DFT results

formula, system, method, remark, result
amorphous ternary oxide containing gallium and zinc in a mole ratio of 1 to 5, "O atom (bonded to 4 Zn at 1.86 to 2.08 Å), pristine structure from quench run 4", LAK on r2SCAN geometries, such values missed their lab check; a learned potential made the glass, NQCC C_Q for ¹⁷O 2.61 MHz
amorphous ternary oxide containing gallium and zinc in a mole ratio of 5 to 1, "O atom (bonded to 3 Ga and 1 Zn; to 2 Ga and 1 Zn without the defect; 2.89 Å from the defect) at interstitial H (charge -1; as a hydroxyl; nearest metals Zn at 2.2 Å, Ga at 2.6 Å, Ga at 2.7 Å, Ga at 2.8 Å and Ga at 2.9 Å)", DFT-r2SCAN, such values missed their lab check; a learned potential made the glass; metals trap two of the electrons; includes a lasting rearrangement of the glass, NQCC C_Q for ¹⁷O -2.88 MHz; EFG tensor asymmetry 0.84